Nb9MoO25 [C2], (10-1) facet, terminated by a half layer of O over NbO
functional: r²SCAN+U
change in distance of the outermost O atoms from the slab midplane on relaxation: -0.27 Å

Ba4TiN4 [P-1], point defect K_Ba, site 2i at 0.25 0.73 0.46
functional: DD-RSH-CAM
remark: further charges may be stable
transition level (2+/-) above Ev: 0.25 eV
transition level (2+/-) below Ec: 1.66 eV

DyFeO3 [Pnma], (001) surface, ending in O over 2 O and Dy, from the bulk band edges
functional: r²SCAN+U
remark: 4f levels left out
electron affinity (EA): 2.77 eV

ZnP2S6 [C2/c], interstitial S, in the growth that favours it most
functional: r²SCAN with HSE06 band edges
remark: further charges may be stable
defect formation energy of the 0 charge state for EF at the valence band edge: 0.99 eV
defect formation energy of the -1 charge state for EF at the valence band edge: 3.25 eV
defect formation energy of the -2 charge state for EF at the valence band edge: 6.17 eV

Mg3HgTe4 [P-43m], point defect Mg_i, in the growth that favours it most
functional: r²SCAN+rVV10 with HSE06 band edges
remark: further charges may be stable
defect formation energy of the +2 charge state for EF at the valence band edge: -0.94 eV
defect formation energy of the +1 charge state for EF at the valence band edge: 0.95 eV
defect formation energy of the 0 charge state for EF at the valence band edge: 2.91 eV

Sr2GaSbO6 [Fm-3m], (100) facet, terminated by Sr2O2 over GaSbO4, from the bulk band edges
functional: HSE06 hybrid DFT
ionisation energy: 5.08 eV

YSc5N6 [C2/m], point defect Mg_Y, in the growth that favours it most
functional: r²SCAN with HSE06 band edges
defect formation energy of the 0 charge state for EF at the valence band edge: 0.95 eV
defect formation energy of the -1 charge state for EF at the valence band edge: 0.95 eV

Li4NpO5 [I4/m], (110) facet, terminated by Li over O and Li, from the bulk band edges
functional: HSE06 hybrid DFT
electron affinity (EA): 2.57 eV

bismuth thiophosphate [Ibca], point defect V_Bi, site 8e at 0 0.25 0.36
functional: HSE06 hybrid DFT
transition level (3+/+) above Ev: 0.55 eV
transition level (3+/+) below Ec: 1.74 eV
transition level (+/3-) above Ev: 1.20 eV
transition level (+/3-) below Ec: 1.08 eV

Cu2In2Se3S [C2], point defect N_S
functional: r²SCAN with HSE06 band edges
acceptor level (0/-) above Ev: 0.04 eV
acceptor level (0/-) below Ec: 0.84 eV

alpha-germanium, F_i–O_i
functional: r2SCAN meta-GGA
transition level (+/-) above Ev: -0.02 eV

Ti2NbSi6 [C222], (010) facet, terminated by a half layer of Nb over 2 Si
functional: r2SCAN meta-GGA
electron work function: 3.97 eV